{"compound": "zinc-blende GaAs", "space_group": "F-43m", "system": "Pd on Ga's site, charge -1, spin 1, about C3v symmetry, nucleus: As with 3 Ga at 2.41 Å and 1 Pd at 2.46 Å, 2.46 Å from the atom with the most spin", "method": "DD-PBE0 on HSE06 geometries", "remark": "the ground state is unsure; sensitive to the k-mesh", "⁷⁵As nuclear quadrupole coupling constant [MHz]": -80.0, "site spin magnetisation (Voronoi-cell integration) [electrons]": 0.026}